Computed values

C14H11BrN2O4 (P-1) by r2SCAN+rVV10 → electron mass (at 9° from the normal to the ab plane) 4.0 m_e, electron mass (at 9° from a) 13 m_e, electron mass (at 2° from the normal to the ac plane) 17 m_e
monoclinic Ca3In2NpN6 (C2/m, #12) by DFT-r2SCAN → electron mass (normal to the bc plane) 1.9 m_e, electron mass (along b) 2.1 m_e, electron mass (along c) 3.6 m_e
monoclinic platinum(V) fluoride (C2/c, #15) by r2SCAN+rVV10 → electron mass (along c) 25 m_e, electron mass (along b) 27 m_e
NaCdSb (Pnma) by r2SCAN+rVV10 → electron mass (along b) 0.097 m_e, electron mass (along c) 0.11 m_e, electron mass (along a) 2.9 m_e
FePO4 (Cmcm) by r2SCAN+U → electron mass (along a) 4.1 m_e
trigonal TlTaTeO6 (P312, #149) by DFT-r2SCAN → electron mass (in the ab plane) 0.50 m_e, electron mass (along c) 2.5 m_e
monoclinic Li2Cr(CO3)(PO4) (P2_1, #4) by r2SCAN+U → electron mass (along b) 6.3 m_e
monoclinic Cs2VCl4F2 (C2/m, #12) by r2SCAN+U+rVV10 → electron mass (at 19° from the normal to the bc plane) 46 m_e
CsAuPaTe3 (Cmcm) by r2SCAN+rVV10 → electron mass (along a) 2.9 m_e, electron mass (along b) 27 m_e, electron mass (along c) 30 m_e
monoclinic Eu(NH3)2Br2 (C2/m, #12) by r2SCAN+rVV10 → electron mass (at 22° from [10−1]) 0.37 m_e, electron mass (across that direction) 0.42 m_e
scheelite-type thulium orthovanadate by DFT-r2SCAN → electron mass (in the ab plane) 2.1 m_e, electron mass (along c) 8.0 m_e
monoclinic Rb2BaHg2Se4 (C2/m, #12) by r2SCAN+rVV10 → electron mass (along b) 0.18 m_e, electron mass (at 8° from the normal to the ab plane) 0.24 m_e, electron mass (at 8° from a) 0.31 m_e